DFT results

Crystal & Case & Method & Remark & Result \\
\hline
bond-switching model of amorphous SiO$_2$ at normal density & one Xe atom, at one cell's lowest site, centred 3.22 Å from the nearest atom of the undisturbed glass, closest contact Xe to O 3.30 Å, at rest & r2SCAN+rVV10 & the glass is a bond-switching model & harmonic wavenumber of the guest with the glass held still (highest mode) 80 cm-1; harmonic wavenumber of the guest with the glass held still (2nd highest mode) 40 cm-1; harmonic wavenumber of the guest with the glass held still (3rd highest mode) 40 cm-1 \\
non-crystalline MgAl$_2$O$_4$ & one H2O molecule, at one cell's bottleneck, centred 1.65 Å from the nearest atom of the undisturbed glass, closest contact H to O 1.27 Å, at the transition state & r2SCAN+rVV10 & a learned potential made the glass; bonds of the glass change; for the intact gas, which may also react with the glass; the gas reacts beyond the saddle & harmonic wavenumber of the guest with the glass held still (7th highest mode) 620 cm-1; harmonic wavenumber of the guest with the glass held still (8th highest mode) 420 cm-1 \\
borophosphosilicate glass with three B and two P to 14 Si (modelled as Si28B6P4O75) & one NH3 molecule, at one cell's bottleneck, in a ring of 9 Si, 1 B, 2 P and 12 O atoms, centred 2.25 Å from the nearest atom of the undisturbed glass, closest contact H to O 2.10 Å, at the transition state & r2SCAN+rVV10 & the glass is a bond-switching model; the barrier is only a lower bound for its path; a lower path may be missing & harmonic wavenumber of the guest with the glass held still (highest mode) 3640 cm-1; harmonic wavenumber of the guest with the glass held still (2nd highest mode) 3590 cm-1; harmonic wavenumber of the guest with the glass held still (3rd highest mode) 3470 cm-1; harmonic wavenumber of the guest with the glass held still (4th highest mode) 1640 cm-1; harmonic wavenumber of the guest with the glass held still (5th highest mode) 1600 cm-1; harmonic wavenumber of the guest with the glass held still (6th highest mode) 1010 cm-1 \\
amorphous SiO_x network with stoichiometry x = 1.75 (represented by Si$_{40}$O$_{70}$) & one NH3 molecule, at one cell's lowest site, centred 2.44 Å from the nearest atom of the undisturbed glass, closest contact N to Si 2.13 Å, at rest & r2SCAN+rVV10 & the glass is a bond-switching model & harmonic wavenumber of the guest with the glass held still (highest mode) 3530 cm-1; harmonic wavenumber of the guest with the glass held still (2nd highest mode) 3500 cm-1; harmonic wavenumber of the guest with the glass held still (3rd highest mode) 3390 cm-1; harmonic wavenumber of the guest with the glass held still (4th highest mode) 1630 cm-1; harmonic wavenumber of the guest with the glass held still (5th highest mode) 1620 cm-1; harmonic wavenumber of the guest with the glass held still (6th highest mode) 1240 cm-1 \\
Si$_{27}$C$_{18}$O$_{45}$H$_{54}$ supercell representing low-k OSG (SiCOH) with 2 terminal methyls per 3 Si & one H2O molecule, at one cell's bottleneck, in a ring of 12 Si and 12 O atoms, centred 2.22 Å from the nearest atom of the undisturbed glass, closest contact H to H 1.95 Å, at the transition state & r2SCAN+rVV10 & the glass is a bond-switching model; a lower path may be missing & harmonic wavenumber of the guest with the glass held still (7th highest mode) 190 cm-1; harmonic wavenumber of the guest with the glass held still (8th highest mode) 120 cm-1 \\
non-crystalline TiSi$_2$O$_6$ & one NH3 molecule, at one cell's bottleneck, in a ring of 3 Ti, 6 Si and 9 O atoms, centred 2.25 Å from the nearest atom of the undisturbed glass, closest contact H to O 1.79 Å, at the transition state & r2SCAN+rVV10 & a learned potential made the glass; bonds of the glass change; counted from a lower form of the glass; a lower path may be missing & harmonic wavenumber of the guest with the glass held still (7th highest mode) 530 cm-1; harmonic wavenumber of the guest with the glass held still (8th highest mode) 410 cm-1; harmonic wavenumber of the guest with the glass held still (9th highest mode) 360 cm-1; harmonic wavenumber of the guest with the glass held still (10th highest mode) 290 cm-1; harmonic wavenumber of the guest with the glass held still (11th highest mode) 240 cm-1 \\
non-crystalline Y$_2$O$_3$ & one Ar atom, at one cell's bottleneck, centred 1.89 Å from the nearest atom of the undisturbed glass, closest contact Ar to O 2.43 Å, at the transition state & r2SCAN+rVV10 & a learned potential made the glass; bonds of the glass change; the gas only turns or shifts at the saddle; the barrier is only a lower bound for its path; a lower path may be missing & harmonic wavenumber of the guest with the glass held still (highest mode) 290 cm-1; harmonic wavenumber of the guest with the glass held still (2nd highest mode) 250 cm-1 \\
non-crystalline GeS$_2$ & one H2O molecule, at one cell's lowest site, centred 2.44 Å from the nearest atom of the undisturbed glass, closest contact O to Ge 1.91 Å, at rest & r2SCAN+rVV10 & a learned potential made the glass; bonds of the glass change & harmonic wavenumber of the guest with the glass held still (7th highest mode) 490 cm-1; harmonic wavenumber of the guest with the glass held still (8th highest mode) 280 cm-1; harmonic wavenumber of the guest with the glass held still (9th highest mode) 190 cm-1 \\